Compound	Case	Method	Remark	E_sol(Sc), bixbyite Sc2O3 consumed, monoclinic HfO2 released [eV per Sc]
freestanding (001)-oriented Hf0.5Zr0.5O2 thin film 6 cation layers thick, cut from the ferroelectric orthorhombic Pca2_1 phase	P along c, Hf/Zr alternating planes, 1×2, +P face capped with 2 OH⁻ and −P face with 2 H⁺, 2×Sc_Hf and 1×V_O per 53 Å² cell, dopants in the topmost cation layer at the H⁺-capped −P face	r2SCAN on r2SCAN+rVV10 geometries	not checked against measurements	-0.247